formula, case, functional, remark, "ETS − EIS, with the reactants adsorbed separately as the initial state [eV]"
the reaction Ru(hfac)2(CO)2* + O* → Ru(hfac)(CO)2* + CF3C(O)2CHC(CF3)O* on Ru(0001), hfac: hexafluoroacetylacetonate, rev-vdW-DF2, "this method missed its lab check; only an estimate, as no saddle converged", 1.89
CH2C(O)CC(C)O* + O* → CHC(O)CC(C)O* + OH* step on the (321) surface of Mo, -, optB88-vdW//rev-vdW-DF2, the same calculation in rev-vdW-DF2 missed its lab check, 1.20